LDA gives a 5-layer stack of WS2 in AbA CaC AcA CaC AcA stacking (sites lettered from the bottom, anions in capitals) (remark: not checked against measurements) an interlayer spacing between layers 1 and 2 from the bottom (nearest atomic planes) of 2.943 Å, an interlayer spacing between layers 2 and 3 from the bottom (nearest atomic planes) of 2.952 Å, an interlayer spacing between layers 3 and 4 from the bottom (nearest atomic planes) of 2.952 Å and an interlayer spacing between layers 4 and 5 from the bottom (nearest atomic planes) of 2.946 Å.
r2SCAN+rVV10 predicts that a 6-layer stack of BN in Ab Bc Ab Bc Ab Bc stacking (stacking notation starts at the bottom, capitals mark anions) has an interlayer spacing between layers 1 and 2 from the bottom (nearest atomic planes) of 3.276 Å, an interlayer spacing between layers 2 and 3 from the bottom (nearest atomic planes) of 3.260 Å, an interlayer spacing between layers 3 and 4 from the bottom (nearest atomic planes) of 3.258 Å, an interlayer spacing between layers 4 and 5 from the bottom (nearest atomic planes) of 3.260 Å and an interlayer spacing between layers 5 and 6 from the bottom (nearest atomic planes) of 3.274 Å.